{"formula": "olivine-type Mn2SiSe4", "xc": "r²SCAN", "B/G": 2.03, "longitudinal acoustic velocity [km s⁻¹]": 4.29, "v_t [km s⁻¹]": 2.34, "mean sound velocity v_m [km s⁻¹]": 2.61, "characteristic Debye temperature Θ [K]": 273, "minimum lattice contribution to the thermal conductivity [W m-1 K-1]": 0.62}
{"formula": "Li4US5", "sg": "I4/m", "xc": "r2SCAN shifted to the HSE06 gap with spin–orbit coupling", "n_o(589 nm)": 2.96, "refractive index along the c axis at 589 nm": 2.87}
{"formula": "InIBr", "sg": "#5", "xc": "HSE", "computed minimum direct band gap [eV]": 3.20, "computed electronic band gap E_g with SOC included [eV]": 2.75, "computed direct gap E_g,dir with spin-orbit coupling included [eV]": 3.02}
{"formula": "La-Cu-Al compound La2Cu7Al12", "sg": "#147", "xc": "r²SCAN", "reflectivity (450 nm) [%]": 65, "reflectivity (550 nm) [%]": 66, "reflectivity (633 nm) [%]": 65, "reflectivity (650 nm) [%]": 65}